First-principles data

orthorhombic Ga2MgLiBr5 [Cmc21, #36] by r²SCAN+rVV10 → formation energy from the elements -1.15 eV/atom
hexagonal InTi4C2Sb [P-6m2, #187] by r2SCAN meta-GGA → formation energy from the elements -0.78 eV/atom
orthorhombic Cu3SeS2 [Cmcm, #63] by r2SCAN meta-GGA → formation energy from the elements -0.20 eV/atom
orthorhombic Zn2FeHf [Cmcm, #63] by r2SCAN meta-GGA → formation energy from the elements -0.05 eV/atom
tetragonal RhCs2Br5 [I4mm, #107] by r²SCAN+rVV10 → formation energy from the elements -1.25 eV/atom
rhombohedral Zn8PdSc3 [R3m, #160] by r2SCAN meta-GGA → formation energy from the elements -0.42 eV/atom
hexagonal Hf4SiC2As [P-6m2, #187] by r2SCAN meta-GGA → formation energy from the elements -0.96 eV/atom
tetragonal Y4Ca [I4/m, #87] by r2SCAN meta-GGA → formation energy from the elements 0.12 eV/atom